trigonal AuSb2GaTe5 (P-3m1), under +4.5% shear between [0001] and [1-100] by r²SCAN -> calculated band-gap energy 0.0 eV
trigonal gallium aluminum phosphide GaAlP2 (P3m1), at p = 1 GPa by PBE -> frequency of the lowest Γ-point optical mode (negative values denote imaginary frequencies) 91.48 1/cm